Simulation summary

* Sc2Te3 in #167: OFR2 hole effective mass (harmonic mean over directions) 0.188 m0
* YAlCO in #186: LDA hole effective mass (harmonic mean over directions) 0.638 m0
* Rb2AsOF5 in I4mm: r2SCAN+D3(BJ) (remark: doubtful) hole effective mass (harmonic mean over directions) 3.875 m0
* ilmenite-type CuVO3 in #148: mBJ (remark: doubtful) hole effective mass (harmonic mean over directions) 3.703 m0
* NaCu3ZrTe2S2 in #35: LDA hole effective mass (harmonic mean over directions) 0.420 m0
* Ge3AsP2 in #12, two-dimensional structure, 2L: LDA hole effective mass (harmonic mean over directions) 0.958 m0
* SrCa2Te3 in #164: LDA hole effective mass (harmonic mean over directions) 0.307 m0
* Ba4HfZrO8 in Cmmm: r2SCAN hole effective mass (harmonic mean over directions) 1.540 m0, formation energy referenced to the I4/mmm phases of Ba2ZrO4 and Ba2HfO4 -0.113 meV per atom
* KTlCdSnTe4 in #23: vdW-DF-cx hole effective mass (harmonic mean over directions) 0.625 m0
* In5GaTeSe5 in Cm, sheet, 1 layer: r2SCAN+D3(BJ) hole effective mass (harmonic mean over directions) 0.287 m0
* Na2ZrCl6 in #148, two-dimensional structure, 2L: LDA hole effective mass (harmonic mean over directions) 4.667 m0
* Al6AsP5 in #8: PBEsol hole effective mass (harmonic mean over directions) 0.325 m0, G_VRH 44.67 GPa, Young's modulus (Voigt–Reuss–Hill average) 113.9 GPa, highest Γ-point phonon frequency of the simulation cell 434.2 cm^-1, formation energy referenced to the F-43m phases of AlAs and AlP 2.634 meV per atom, ν_VRH 0.275